DFT results

Na3VTe4 (R3m) | HSE06 | theoretical smallest direct gap: 0.890 eV | hole mass (harmonic mean over directions): 0.414 m_e
Zn2Ni4Sc3 (C2/m, #12) | PBEsol | elastic Debye temperature: 349.8 K
MgZn3Se4 (Cm), Cm order with 42% unlike pairs | r2SCAN | theoretical band gap: 2.10 eV
Pb2FeHfO6 (Fm-3m, #225) | TM | density of states within about 0.2 eV of the Fermi level: 0.412 states/eV per atom | spin polarisation near the Fermi level: -100 % | largest spin moment on one atom: 1.594 μB
InAgAu2 (I4/mmm, #139) | PBEsol (remark: without LO-TO splitting) | highest zone-center phonon frequency: 146 cm⁻¹
In4Ti5 (I4/mmm, #139), under +4.5% shear between [100] and [001] | PET-OMat-S (machine-learned potential) | energy relative to the unstrained cell: 4.827 meV/atom | shear stress: 2.502 GPa
K2MgSiTeSe3 (Cm, #8) | HSE06 | theoretical smallest direct gap: 3.149 eV | hole mass (harmonic mean over directions): 0.738 m_e | median energy of the optical transitions: 6.419 eV
AuAgMo16 (C2/m, #12), uniaxial strain ε = -1.6% along [100] | r2SCAN | density of states within about 0.4 eV of the Fermi level: 0.816 states/eV per atom | energy relative to the unstrained cell: 2.059 meV/atom | uniaxial stress, positive in tension: -2.464 GPa
SnTiSr3O7 (I4mm, #107) | LDA (remark: doubtful: it includes the strain energy of another functional's geometry) | formation energy: -3.11 eV per atom
Co7Fe2 (P-31m, #162) | r2SCAN | density of states within about 0.2 eV of the Fermi level: 0.615 states/eV per atom | spin polarisation near the Fermi level: -61.23 % | largest spin moment on one atom: 2.974 μB
Ca2Si3O8 (C2/m, #12) | r2SCAN | volume: 10.4 Å³ per atom
Zn4RhY (F-43m, #216) | r²SCAN+rVV10 | hole mass (harmonic mean over directions): 0.143 m_e
SiCl3 (R-3, #148), -1.6% (0001) biaxial strain | r²SCAN+rVV10 | hole mass (harmonic mean over directions): 2.656 m_e
ZrSrF6 (Fm-3m, #225) | r2SCAN (remark: doubtful) | mean electron effective mass: 3.52 electron masses
CdSiN2 (R-3m, #166) | r2SCAN (remark: doubtful: the cell is unstable against strain in DFT) | elastic constant C11: 102.2 GPa | elastic constant C12: 52.40 GPa | elastic constant C13: 72.92 GPa | elastic constant C33: 262.3 GPa | elastic constant C44: -25.98 GPa
Sc2Se (P63mc, #186), in the unit cell of Sc2S | PBEsol | theoretical band gap: 0.00 eV
Ag2W2NbTa3 (Pmm2, #25) | PBEsol | volume: 17.0 Å³ per atom
W2RuPd2Si4 (P3m1) | r2SCAN | volume: 16.4 Å³ per atom
Ni4CoSi10 (C2/m, #12), uniaxial strain ε = -3% along [001] | LDA | theoretical band gap: 0.00 eV
CrFCl2 (Immm, #71), +2% biaxial strain parallel to (001), zero out-of-plane strain | vdW-DF-C09 | net magnetic moment: 0.75 μB per atom
HfIn3Sc3Se8 (R-3m, #166) | BEEF-vdW | bulk modulus: 34 GPa
Ta6W (I4/mmm, #139), in the unit cell of WMo6 | PBEsol (remark: doubtful) | density of states within about 0.2 eV of the Fermi level: 1.001 states/eV per atom
As3N5 (C2/c, #15) | HSE06 | volume: 15.2 Å³ per atom
NpC6 (P4/mmm, #123) | PBEsol (remark: not the ground state) | density of states within about 0.4 eV of the Fermi level: 0.897 states/eV per atom | largest spin moment on one atom: 3.427 μB